DFT results

At the MS1 level, Sc2TaNbPd12 [I4/mmm] (remark: doubtful: it includes the strain energy of another functional's geometry) shows an alloy formation enthalpy from the P4/mmm parent compounds ScNbPd6 and ScTaPd6 of -0.739 meV per atom.